Computed values

Formula  Space group  System  Functional  Remark  Result
tetragonal SiGe₇  P4̄m2  -3% uniaxial strain along [110]  PET-OMAD-S (machine-learned potential)  -  volume per atom 22.1 Å3/atom
Cs2SrF4  I4/mmm  -1% biaxial strain in the (001) plane  PBEsol+D3(BJ)  -  lowest q = 0 optical phonon frequency ν_opt (minus sign if imaginary) 37.72 cm-1
tetragonal MoMn₂Pt  P4/mmm  on the lattice of CrMn2Pt  TM  doubtful  density of states within about 0.2 eV of the Fermi energy 0.806 states/eV per atom; average v_F 3.008 10⁵ m/s; DOS spin polarization near E_F -51.80 %; largest on-site spin moment 2.473 Bohr magnetons
RuNiCu  P3m1  -  MACE-MPA-0 (machine-learned potential)  -  bulk elastic modulus 198 GPa
monoclinic VAu₄  C2/m  -  HSE06 hybrid DFT  -  volume per atom 17.2 Å3/atom
tetragonal LiCu₂SbS₄  I4̄  -  r2SCAN meta-GGA  doubtful  electron effective mass 0.39 mₑ
hexagonal Pd2Ge  P-62m  +3% biaxial strain in the (0001) plane, other dimensions held  SevenNet-l3i5 (machine-learned potential)  -  lowest q = 0 optical phonon frequency ν_opt (minus sign if imaginary) 18.68 cm-1
monoclinic In₂C₃N₆  C2/m  +3% uniaxial strain along [100]  DFT (PBEsol)  -  strain energy E_s 1.984 meV per atom; applied uniaxial stress (σ > 0 for tension) 1.805 GPa
orthorhombic Rb₂Ag₂TiSe₄  C222  -  HSE06 hybrid DFT  -  calculated lowest direct bandgap 2.498 eV; hole conductivity effective mass (directional harmonic mean) 0.683 mₑ
cubic MgNbRuNi  F4̄3m  -  r2SCAN meta-GGA  -  e-ph coupling constant 0.489; electron mean free path at 300 K 3.147 nm
AuIn4  Ccce  -  r2SCAN meta-GGA  -  formation energy from the elements -0.16 eV per atom
GaB4N3P2  Imm2  -  DFT (PBEsol)  without LO-TO splitting  highest-frequency Γ mode without LO–TO splitting 963 cm-1
tetragonal Mg₂AuGaSe₄  I4̄2m  -  DFT (PBEsol)  -  elastic stiffness constant C13 47.90 GPa; elastic stiffness constant C33 67.38 GPa; elastic stiffness constant C44 19.64 GPa; polycrystalline Poisson's ratio ν (Hill average) 0.370; polycrystalline longitudinal sound velocity 3.844 km/s; shear sound speed (polycrystalline) 1.748 km/s
V2MnIr3  P4/mmm  -  DFT (PBEsol)  -  density of states within about 0.4 eV of the Fermi energy 1.224 states/eV per atom; DOS spin polarization near E_F -22.58 %; highest phonon frequency at q = 0 for the cell used in the calculation 241.1 cm-1; largest on-site spin moment 3.366 Bohr magnetons
orthorhombic Mo₂RuNi  Cmmm  -  BLYP  -  volume per atom 14.7 Å3/atom
tetragonal TaMo₂Ga  P4/mmm  -  HSE06 hybrid DFT  -  lowest q = 0 optical phonon frequency ν_opt (minus sign if imaginary) 148.1 cm-1
monoclinic RaS₂  C2/c  -  LDA (VWN)  -  calculated E_g 1.62 eV
rhombohedral CsRb₂Na₃As₂  R3̄m  -  SevenNet-l3i5 (machine-learned potential)  -  formation energy from the elements -0.31 eV per atom
monoclinic AlGaTe₃  Cc  -  PET-OMat-S (machine-learned potential)  -  volume per atom 33.3 Å3/atom
Mg2CdZnO4  P-4m2  -  r2SCAN meta-GGA  -  formation energy from the elements -2.15 eV per atom
hexagonal GaN  -  -  DFT (PBEsol)  -  lowest q = 0 optical phonon frequency ν_opt (minus sign if imaginary) 137.9 cm-1
BaCaAuAs  F-43m  -  SevenNet-l3i5 (machine-learned potential)  -  polycrystalline longitudinal sound velocity 2.701 km/s; shear sound speed (polycrystalline) 0.814 km/s; Debye temperature from elastic constants 90.31 K
hexagonal LuCuGe  P6₃/mmc  -  PBEsol+D3(BJ)  -  density of states within about 0.2 eV of the Fermi energy 0.318 states/eV per atom
tetragonal TaPd₂Ni  P4/mmm  -  HSE06 hybrid DFT  -  density of states within about 0.2 eV of the Fermi energy 0.563 states/eV per atom; DOS spin polarization near E_F 82.69 %; largest on-site spin moment 0.471 Bohr magnetons
Ga2Al2As3P  R3m  -  r2SCAN meta-GGA  -  ρ_calc 4.201 g cm⁻³; nearest-neighbor distance averaged over all atoms 2.420 Å; lattice parameter a 3.974 Å; cell length c 38.93 Å; average of the 4 shortest interatomic distances from the P site 2.402 Å
tetragonal Pd₂PtSn  P4/mmm  -1.5% biaxial strain in the (001) plane  MS-B86bl  -  average v_F 2.695 10⁵ m/s; strain energy E_s 7.338 meV per atom; half-trace of the in-plane stress tensor (compression negative) -4.626 GPa
Zn5S4Se  R3m  -  HSE06 hybrid DFT  without LO-TO splitting  highest-frequency Γ mode without LO–TO splitting 338 cm-1
SrCaIr2Fe2Ge4  C222  -  r2SCAN meta-GGA  -  magnetization M 0.54 μB per atom
trigonal TiSiC₂  P3m1  -  DSH  -  calculated E_g 1.92 eV
rhombohedral Sc₂SeS  R3̄m  -  SCAN+rVV10  doubtful: it includes the strain energy of another functional's geometry  formation energy from the elements -2.00 eV per atom
orthorhombic Ag₂S₃  Fdd2  -  HSE06 hybrid DFT  doubtful: it relaxed to a cell whose proportions differ from the given one's by over 8%  volume per atom 25.6 Å3/atom
orthorhombic MoAl₂  Cmmm  -  r2SCAN meta-GGA  -  lowest q = 0 optical phonon frequency ν_opt (minus sign if imaginary) 147.3 cm-1